{"compound": "V(PO4)F", "space_group": "P-1, no. 2", "method": "r2SCAN+U", "F 2p PDOS per atom integrated over occupied states": 5.4, "F 2p-band center vs. VBM (occupied states) [eV]": -3.97}
{"compound": "LaBS3", "space_group": "Pna21", "method": "r²SCAN", "La 5d PDOS per atom integrated over occupied states": 1.6, "La 4f PDOS per atom integrated over occupied states": 0.2, "La 4f-band center vs. VBM (occupied states) [eV]": -1.37, "B 2p PDOS per atom integrated over occupied states": 2.3, "S 3p PDOS per atom integrated over occupied states": 4.5, "S 3p-band center vs. VBM (occupied states) [eV]": -2.15}
{"compound": "Ce(SH)2Cl", "space_group": "P21/m", "method": "r²SCAN", "Ce 5d PDOS per atom integrated over occupied states": 1.6, "Ce 4f PDOS per atom integrated over occupied states": 1.2, "Ce 4f-band center vs. VBM (occupied states) [eV]": -0.20, "H 1s PDOS per atom integrated over occupied states": 0.5, "H 1s-band center vs. VBM (occupied states) [eV]": -5.80, "S 3p PDOS per atom integrated over occupied states": 4.6}
{"compound": "Nb6AlSn", "space_group": "Pm-3, no. 200", "method": "r²SCAN", "Nb 4d PDOS per atom integrated over occupied states": 4.3, "centre of gravity of the occupied Nb 4d states with respect to the Fermi energy [eV]": -1.79, "Al 3p PDOS per atom integrated over occupied states": 2.2, "centre of gravity of the occupied Al 3p states with respect to the Fermi energy [eV]": -2.41, "Sn 5s PDOS per atom integrated over occupied states": 1.2, "centre of gravity of the occupied Sn 5s states with respect to the Fermi energy [eV]": -8.43}
{"compound": "Sc2Pd3Sn", "space_group": "P-3m1, no. 164", "method": "r²SCAN", "Sn 5p PDOS per atom integrated over occupied states": 3.1, "centre of gravity of the occupied Sn 5p states with respect to the Fermi energy [eV]": -3.33}
{"compound": "Zr(C2O4)(OH)2", "space_group": "C2/c", "method": "r²SCAN", "Zr 4d PDOS per atom integrated over occupied states": 1.7, "Zr 4d-band center vs. VBM (occupied states) [eV]": -3.69, "H 1s PDOS per atom integrated over occupied states": 0.3, "H 1s-band center vs. VBM (occupied states) [eV]": -5.61, "C 2p PDOS per atom integrated over occupied states": 1.9, "C 2p-band center vs. VBM (occupied states) [eV]": -6.35}
{"compound": "Rb6MgS4", "space_group": "P63mc, no. 186", "method": "r2SCAN+rVV10", "Rb 4p PDOS per atom integrated over occupied states": 6.0, "Rb 4p-band center vs. VBM (occupied states) [eV]": -10.63, "S 3p PDOS per atom integrated over occupied states": 5.4, "S 3p-band center vs. VBM (occupied states) [eV]": -0.65}
{"compound": "K3Pb2NpSe6", "space_group": "C2/m, no. 12", "method": "r2SCAN+rVV10", "K 3p PDOS per atom integrated over occupied states": 6.0, "centre of gravity of the occupied K 3p states with respect to the Fermi energy [eV]": -13.46, "Pb 6s PDOS per atom integrated over occupied states": 1.9, "centre of gravity of the occupied Pb 6s states with respect to the Fermi energy [eV]": -6.84, "Pb 6p PDOS per atom integrated over occupied states": 1.6, "Np 6d PDOS per atom integrated over occupied states": 2.4}
{"compound": "BaLaRh2N2", "space_group": "P-4m2, no. 115", "method": "r²SCAN", "Rh 4d PDOS per atom integrated over occupied states": 7.9, "centre of gravity of the occupied Rh 4d states with respect to the Fermi energy [eV]": -2.43, "N 2p PDOS per atom integrated over occupied states": 4.0, "centre of gravity of the occupied N 2p states with respect to the Fermi energy [eV]": -4.18}
{"compound": "(NH4)2TiF5", "space_group": "Pnma", "method": "r2SCAN+U+rVV10", "F 2p PDOS per atom integrated over occupied states": 5.7, "F 2p-band center vs. VBM (occupied states) [eV]": -5.55}
{"compound": "YSbO2S", "space_group": "P21/m", "method": "r²SCAN", "Y 4d PDOS per atom integrated over occupied states": 1.4, "Y 4d-band center vs. VBM (occupied states) [eV]": -3.79, "Sb 5s PDOS per atom integrated over occupied states": 1.6, "Sb 5s-band center vs. VBM (occupied states) [eV]": -7.13, "Sb 5p PDOS per atom integrated over occupied states": 1.6, "Sb 5p-band center vs. VBM (occupied states) [eV]": -4.57}
{"compound": "C18H20Cl6N2Si2", "space_group": "P-1, no. 2", "method": "r2SCAN+rVV10", "C 2p PDOS per atom integrated over occupied states": 2.8, "C 2p-band center vs. VBM (occupied states) [eV]": -5.19, "Cl 3p PDOS per atom integrated over occupied states": 5.3, "Cl 3p-band center vs. VBM (occupied states) [eV]": -4.43}